DFT results

CeGeRu in #129 by r2SCAN meta-GGA => volume 21.1 Å3/atom
NNa3O4 in #161 by r2SCAN meta-GGA => volume 11.1 Å3/atom
Hf2PdS6 in #164 by r2SCAN meta-GGA => volume 22.4 Å3/atom
BC4PSi4 in #160 by r2SCAN meta-GGA => volume 10.7 Å3/atom